Crystal, Symmetry, System, Functional, Remark, Result
Y2TaNbO8, P2, uniaxial [010] strain of +1.5%, PBE, -, "hole mass (harmonic mean over directions) 1.984 m_e; energy relative to the unstrained cell 0.876 meV/atom; uniaxial stress, positive in tension 1.675 GPa"
Sc3InN4, C2/m, -, PBE, -, hole mass (harmonic mean over directions) 0.571 m_e
Li2BaTa2O7, I4/mmm, +0.75% uniaxial strain along [110], PBEsol, doubtful, hole mass (harmonic mean over directions) 1.403 m_e
CSiO4, P-3m1, -, PBE, doubtful, hole mass (harmonic mean over directions) 1.300 m_e
cubic SrTiO3, Pm-3m, -, AM05, doubtful, hole mass (harmonic mean over directions) 1.144 m_e
SnGeSi2O8, Pm, -, PBEsol, -, hole mass (harmonic mean over directions) 1.395 m_e; shear modulus (Hill average) 142.2 GPa; Young's modulus (Hill average) 357.7 GPa
ZrSn3S8, R-3m, +0.8% uniaxial strain along [0001], r2SCAN+D3(BJ)-ATM, doubtful, hole mass (harmonic mean over directions) 0.862 m_e
RbPb2PBr2, P-6m2, -, WC, doubtful: the gap is so narrow that the bands may be inverted, hole mass (harmonic mean over directions) 0.422 m_e
MgPb3Cd2O6, P4mm, 3 GPa, r2SCAN+rVV10, -, hole mass (harmonic mean over directions) 1.109 m_e
delafossite ScCuO2, R-3m, shear strain of +1.5% between the [11-20] and [1-100] directions, PBE+U, doubtful, hole mass (harmonic mean over directions) 1.066 m_e
BiBr3, P6322, -1.5% biaxial strain parallel to (0001), r2SCAN+D3(BJ), -, "hole mass (harmonic mean over directions) 2.048 m_e; energy relative to the unstrained cell 1.889 meV/atom; mean in-plane stress, positive in tension -0.589 GPa"
SnZnO2, P4mm, at 1.5 GPa, GLLB-SC, doubtful, hole mass (harmonic mean over directions) 0.697 m_e
Zn7S6Se, Imm2, -, LDA, -, hole mass (harmonic mean over directions) 0.377 m_e
SbSBr, Pnma, +2.4% biaxial strain parallel to (100), PBE+D3(BJ), -, "hole mass (harmonic mean over directions) 0.825 m_e; energy relative to the unstrained cell 4.233 meV/atom; mean in-plane stress, positive in tension 1.054 GPa"
HfZrTi2O8, Cm, -, PBEsol, doubtful, hole mass (harmonic mean over directions) 4.501 m_e
Pb2P2O7, P21/c, +3% biaxial strain in the (001) plane, PBE, doubtful, hole mass (harmonic mean over directions) 1.396 m_e